DFT results

Crystal  Symmetry  Method  Remark  Heat of formation [eV atom⁻¹]
CrCoY2O6  R-3, No. 148  vdW-DF-C09  doubtful: it includes the strain energy of another functional's geometry  -2.84